formula  space group  system  functional  remark  result  expt.
monoclinic I1 La1 N1  C2/m  -  r²SCAN+rVV10  -  D_calc 5.60 g cm⁻³; decomposition energy (negative if stable) 73 meV atom⁻¹; E_coh 5.00 eV atom⁻¹  -
TlCaF5  P4/nbm  -  r2SCAN meta-GGA  -  magnetic moment 0.00 μ_B/atom  -
orthorhombic Br3 F3 K2 Pd1  Fmm2  -  r²SCAN+rVV10  -  atomic volume 22.9 Å3/atom  -
defect chalcopyrite CdGa2Te4  -  -  r²SCAN+rVV10  -  D_calc 5.66 g cm⁻³; decomposition energy (negative if stable) -16 meV atom⁻¹; E_coh 2.93 eV atom⁻¹  density 5.77 g/cm³ (defect chalcopyrite)
orthorhombic Al1 C1 Gd1 Ru2  Cmcm  -  r2SCAN meta-GGA  -  bulk modulus B_0 160 GPa  -
Cs2BiIO6  Fm-3m  -  r²SCAN+rVV10  -  G-modulus 56 GPa; Young modulus 143 GPa  -
rhombohedral Al2 C3 Lu2  R-3m  -  r²SCAN+D3  -  E_f -0.58 eV atom⁻¹  -
triclinic Fe3 Li2 O12 Te2  P1  -  r²SCAN+U  the magnetic order is undecided  magnetic moment 0.21 μ_B/atom  -
ThGeO4  P4/nbm  -  r2SCAN meta-GGA  -  electronic contribution to the dielectric constant from r2SCAN 4.17  -
La2CrO2I4  P21/m  transition: Néel  r²SCAN+U fit to orders  -  Curie–Weiss temperature Θ_CW from exchange parameters fitted to magnetic orderings 31 K; magnon bandwidth from energy mapping 16 meV; spin-wave velocity v_sw from exchange constants fitted to different magnetic orders 2.7 km s⁻¹  -
orthorhombic Ni1 P1 Sc1  Pnma  hydrogen interstitial defect (H_i)  r2SCAN meta-GGA  -  interstitial hydrogen binding energy -0.71 eV; excess volume of the cell with one added H atom over the pristine cell 2.5 Å3; change in total magnetization of the cell upon insertion of one H atom 0.53 μB  -
CaCrCl4  I4/mcm  -  HSE06 hybrid DFT  -  HSE06 band gap 3.96 eV  -
orthorhombic Ca4 Mn3 O8  F222  -  r²SCAN+U  -  D_calc 4.00 g cm⁻³; decomposition energy (negative if stable) 113 meV atom⁻¹  -
orthorhombic Eu1 Pd1 Zn1  Pnma  -  r2SCAN meta-GGA  -  magnetic moment 2.36 μ_B/atom  -
monoclinic Be2 Si2 U1  C2/m  -  r2SCAN meta-GGA  -  D_calc 6.49 g cm⁻³; decomposition energy (negative if stable) 142 meV atom⁻¹; E_coh 4.60 eV atom⁻¹  -
orthorhombic NaOH·H2O  Pmm2  -  r²SCAN+rVV10  -  magnetic moment 0.00 μ_B/atom  -